Crystal; Symmetry; Method; Remark; Energy of formation [eV per atom]
HgIr3V2; P4/mmm; optB88-vdW; doubtful: it includes the strain energy of another functional's geometry; -0.39